First-principles data

InZn2AsN4 (I-4, #82)
functional: DFT (r2SCAN)
density: 6.31 g/cm³
energy above competing phases: 21 meV/atom
cohesive energy: 3.51 eV/atom

FeCdO3 (Pnma, #62)
functional: DFT (r2SCAN)
density: 6.88 g/cm³
energy above competing phases: 16 meV/atom
cohesive energy: 4.20 eV/atom
states at Fermi level: 0.08 per eV per atom

Co2NbMoS6 (R-3m)
functional: r²SCAN+rVV10
density: 5.10 g/cm³
energy above competing phases: 25 meV/atom
cohesive energy: 5.00 eV/atom
states at Fermi level: 0.10 per eV per atom

AuMnF3 (I4/mmm, #139)
functional: r²SCAN+U
density: 6.18 g/cm³
energy above competing phases: 301 meV/atom
states at Fermi level: 0.28 per eV per atom

ZnFe6 (I4/mmm, #139)
functional: DFT (r2SCAN)
density: 7.92 g/cm³
energy above competing phases: 21 meV/atom
cohesive energy: 4.19 eV/atom
states at Fermi level: 0.57 per eV per atom

Cu2Sn3SiN4 (P-1)
functional: r²SCAN+rVV10
density: 5.22 g/cm³
energy above competing phases: 165 meV/atom
cohesive energy: 4.43 eV/atom
states at Fermi level: 0.17 per eV per atom

VBrF2 (I41/amd, #141)
functional: r²SCAN+U
density: 3.46 g/cm³
energy above competing phases: 5 meV/atom

NbInTe3 (P4/nmm, #129)
functional: r²SCAN+rVV10
density: 6.75 g/cm³
energy above competing phases: 243 meV/atom
cohesive energy: 3.65 eV/atom
states at Fermi level: 0.46 per eV per atom

Mn2As2Se5 (P63/mmc)
functional: r²SCAN+rVV10
density: 5.59 g/cm³
cohesive energy: 3.41 eV/atom

BiSr3O5 (P1, #1)
functional: DFT (r2SCAN)
density: 5.96 g/cm³
energy above competing phases: 57 meV/atom
cohesive energy: 4.82 eV/atom

SnMoBa2As4 (P21/c, #14)
functional: DFT (r2SCAN)
density: 5.54 g/cm³
energy above competing phases: 60 meV/atom
cohesive energy: 3.83 eV/atom
states at Fermi level: 0.20 per eV per atom

Cu2Nb2B (Pm, #6)
functional: DFT (r2SCAN)
density: 8.34 g/cm³
energy above competing phases: 71 meV/atom
cohesive energy: 5.66 eV/atom
states at Fermi level: 0.37 per eV per atom

MgC (P-3m1, #164)
functional: r²SCAN+rVV10
density: 1.94 g/cm³
energy above competing phases: 43 meV/atom
cohesive energy: 4.72 eV/atom
states at Fermi level: 0.21 per eV per atom

Au5SbS4 (Pbcm, #57)
functional: r²SCAN+rVV10
density: 8.62 g/cm³
energy above competing phases: 45 meV/atom
cohesive energy: 3.50 eV/atom

Ge3WN6 (P-6m2, #187)
functional: DFT (r2SCAN)
density: 6.44 g/cm³
energy above competing phases: 33 meV/atom
cohesive energy: 5.06 eV/atom

CrInO3 (R3c, #161)
functional: r²SCAN+U
density: 6.48 g/cm³